{"formula": "surface reaction MoO(CH3)Cl2_ads → MoOCl2_ads + CH3_ads over Mo(110)", "xc": "rev-vdW-DF2", "remark": "this method puts whole depositions too far uphill; a bond is so stretched that an adsorbate may be little more than its pieces", "surface reaction energy ΔE, each adsorbate in its own cell [eV]": -0.40}
{"formula": "elementary step *NO → *N + *O on Ru(0001)", "xc": "RPBE//rev-vdW-DF2", "remark": "not checked against measurements", "surface reaction energy ΔE, each adsorbate in its own cell [eV]": -2.04}
{"formula": "amorphous SiO2 with 4.1 OH per nm²", "case": "reaction O-H* + Ru(dmpd)2 → O-Ru(dmpd)* + Hdmpd (Ru(dmpd)2 = bis(2,4-dimethylpentadienyl)ruthenium) at a full inhibitor layer of acetic acid (bound by AcOH + OH* → C2H3O2* + H2O; 3.4 per nm²), less one molecule per cell,, 1.45 nm² cell", "xc": "optB88-vdW//r2SCAN+rVV10", "remark": "not checked against measurements; a spectator ligand has slipped on or left its metal; one patch of a glass that a learned potential made; the slab has a lower form", "reaction energy to the adsorbed products, relative to the separated reactants [eV]": -0.02}